First-principles data

AuCsSe2S (C2/c), (001) surface plane, 7.0 Å film
functional: optB88-vdW
remark: doubtful: it includes the strain energy of another functional's geometry
surface energy σ: 0.22 J/m²

Al3Sc3SiN5 (Cm), middle pair
functional: PBEsol
lattice parameter along the a axis: 10.35 Å
cell parameter along the b axis: 6.412 Å
unit cell dimension c: 9.441 Å
minimum distance between the two silicon atoms: 3.955 Å

Al4InAsSb2P2 (Imm2)
functional: r2SCAN+D3(BJ)
remark: doubtful: it includes the strain energy of another functional's geometry
E_form: -0.40 eV per atom

2H-TaS2 (P63/mmc), Hf substituting for Ta, 7.14% Hf
functional: r2SCAN+D3(BJ)
lattice parameter along the a axis: 3.335 Å
unit cell dimension c: 12.11 Å
avg. dopant–NN distance (6 neighbors): 2.524 Å
change in average atomic volume: 0.999 %

Ge5C (P-3m1), neutral C self-interstitial (C_i), 36-atom cell, Ge-rich
functional: SevenNet-l3i5 (machine-learned potential)
remark: doubtful: it relaxed to a cell whose proportions differ from the given one's by over 8%
formation enthalpy: -0.81 eV

Ga2Ni4Y2Sr (C2/m), (110) surface plane, 7.6 Å film
functional: vdW-DF2
mean density of states in a window of roughly ±0.2 eV centred on E_F: 0.821 states/eV per atom

TlLi2AsI6, (11-20)-oriented slab, about 11 Å thick (on the ordered crystal's own axes), with Cl for the outermost I
functional: HSE12
remark: doubtful: a label or description may not fit the structure that was computed
electron affinity (EA): 4.02 eV

Ag3RbSe2 (P-3m1), substitutional Br impurity at the Se site (Br_Se), 1 in 12
functional: PBEsol
total spin magnetic moment of the cell: 0.998 Bohr magnetons
maximum local spin moment: 0.167 Bohr magnetons

Cu3Pd7 (C2/m)
functional: HISS
mean density of states in a window of roughly ±0.4 eV centred on E_F: 0.539 states/eV per atom

K2SCl4Br2 (I4/m), (101) surface plane, 17.0 Å film
functional: PBEsol+D3(BJ)
remark: doubtful: it includes the strain energy of another functional's geometry
surface energy σ: 0.25 J/m²

PdAsN (P213)
functional: r2SCAN
crystallographic density D_x: 8.035 g cm⁻³
average nearest-neighbor distance: 1.953 Å
lattice parameter along the a axis: 5.446 Å
avg. NN distance (N): 1.814 Å
avg. NN distance (As): 1.814 Å

In3Ag8 (C2/m), (100) surface plane, 9.0 Å film
functional: r2SCAN+D3(BJ)-ATM+SOC
remark: doubtful
mean density of states in a window of roughly ±0.2 eV centred on E_F: 0.406 states/eV per atom

SnNiPdZr (F-43m), substitutional Nb impurity at the Zr site (Nb_Zr), 1 in 8
functional: r2SCAN
lattice parameter along the a axis: 6.438 Å
avg. dopant–NN distance (8 neighbors): 2.667 Å
change in average atomic volume: -0.373 %

Ca2Cu2Sn (C2/c)
functional: PBEsol
mean density of states in a window of roughly ±0.4 eV centred on E_F: 0.390 states/eV per atom
G_H: 28.21 GPa
VRH Young's modulus: 72.69 GPa
ν_H: 0.288
longitudinal sound velocity v_l (polycrystalline): 4.317 km s⁻¹
shear sound speed (polycrystalline): 2.355 km s⁻¹

NbTiY2Si2 (P-4m2), neutral Ti antisite on the Nb site (Ti_Nb), 24-atom cell, from the pure elements
functional: r2SCAN
formation enthalpy: -0.09 eV

Co5Se8 (F-43m), (001) surface plane, 14.5 Å film
functional: r2SCAN-L
vacuum work function: 5.02 eV

Rh2AsBi (P21/c), (100) surface plane, 7.6 Å film
functional: PET-OMat-S (machine-learned potential)
surface energy σ: 0.55 J/m²

AlGaSrSe4 (P4/nbm), (101) surface plane, 9.6 Å film
functional: PBEsol
electron affinity (EA): 3.79 eV

NaFeO6I (P312), (11-20) surface, 10.0 Å film
functional: PBEsol+U
maximum local spin moment: 3.646 Bohr magnetons

KMg2Cd2As3 (R-3m)
functional: r2SCAN+D3(BJ)
remark: doubtful: it includes the strain energy of another functional's geometry
E_form: -0.58 eV per atom

LuZnPO (C2/m)
functional: PBEsol
effective mass of electrons: 0.33 mₑ

TaPtAl (F-43m), (110) surface, 6.4 Å film
functional: PET-OMat-S (machine-learned potential)
surface energy σ: 2.19 J/m²

YAuBi2 (P4/mmm), neutral Bi vacancy, 32-atom cell, from the pure elements
functional: HSE06
remark: doubtful: it includes the strain energy of another functional's geometry
formation enthalpy: 0.17 eV

Ta2Se (P4/nmm), substitutional Cd impurity at the Ta site (Cd_Ta) (13-fold site), 1 in 16
functional: r2SCAN+rVV10+SOC
mean density of states in a window of roughly ±0.4 eV centred on E_F: 0.420 states/eV per atom